First-principles data

1. Ga3RhTi2 [P6_3/mmc], Ge at the Ga position (Ge_Ga) (11-fold site), sublattice concentration 1/18: hybrid DFT (HSE06) density of states within about 0.4 eV of the Fermi level 0.392 states/eV per atom